DFT results

When AuCuSn2 in Pnnm, no. 58 is calculated with LDA+SOC, the density of states within about 0.2 eV of the Fermi energy is 0.340 states/eV per atom. We ran DFT (PBEsol) on InAl3N3As in P3m1, no. 156 (+3% (0001) biaxial strain) and found that its density of states within about 0.2 eV of the Fermi energy is 0.114 states/eV per atom, its E_strain is 15.56 meV/atom and its half-trace of the in-plane stress tensor (compression negative) is 5.618 GPa. We ran DFT-LDA on MoWO5 in I4mm, no. 107 and found that its density of states within about 0.2 eV of the Fermi energy is 0.403 states/eV per atom. When Fe0.5Ni0.5 (alloy, Fm-3m) is measured, the ordered moment is 2.6 μB (for Fe, neutron diffraction and magnetometry). When FeNi in R-3m is calculated with DFT (r2SCAN), the density of states within about 0.2 eV of the Fermi energy is 0.811 states/eV per atom, the avg. Fermi velocity v_F is 3.905 10⁵ m/s, the spin polarization near E_F is -67.10 % and the max. atomic spin moment m_s is 2.810 μB. We ran DFT (PBEsol) on CdSiPSb in R3m, no. 160 and found that its density of states within about 0.2 eV of the Fermi energy is 0.575 states/eV per atom and its avg. Fermi velocity v_F is 3.847 10⁵ m/s. We ran DFT (r2SCAN) on VSnPtSe6 in P3m1, no. 156 (-1% (0001) biaxial strain) and found that its density of states within about 0.2 eV of the Fermi energy is 0.315 states/eV per atom, its spin polarization near E_F is 72.47 % and its max. atomic spin moment m_s is 1.647 μB. When MoPt2-type VNi2 (-0.5% (100) biaxial strain) is calculated with DFT-LDA (remark: doubtful: the average over energy may be far from the value at the Fermi level itself, and can even change the other way), the density of states within about 0.2 eV of the Fermi energy is 0.823 states/eV per atom. When B1 SiC is calculated with DFT-LDA, the density of states within about 0.2 eV of the Fermi energy is 0.128 states/eV per atom and the ΔE relative to P3m1 is 719.6 meV/atom. We ran DFT (PBE) on Ge4C in I-4m2, no. 119 and found that its density of states within about 0.2 eV of the Fermi energy is 0.094 states/eV per atom. When Li3Pb in Fm-3m (on the lattice of Li3Au) is calculated with DFT (PBE), the density of states within about 0.2 eV of the Fermi energy is 0.278 states/eV per atom and the avg. Fermi velocity v_F is 9.167 10⁵ m/s. When Ti4C3N in Pm-3m, no. 221 (-0.8% (001) biaxial strain) is calculated with DFT (PBEsol), the density of states within about 0.2 eV of the Fermi energy is 0.220 states/eV per atom, the E_strain is 2.640 meV/atom and the half-trace of the in-plane stress tensor (compression negative) is -5.396 GPa. When a two-dimensional crystal of VSnS4 (uniaxial strain of -2% in the sheet plane, transverse to the shortest primitive vector) is calculated with DFT (PBEsol), the density of states within about 0.2 eV of the Fermi energy is 0.410 states/eV per atom, the spin polarization near E_F is 55.67 %, the max. atomic spin moment m_s is 0.721 μB, the E_strain is 3.236 meV/atom and the 2D uniaxial stress σ (positive in tension) is -1.491 N/m.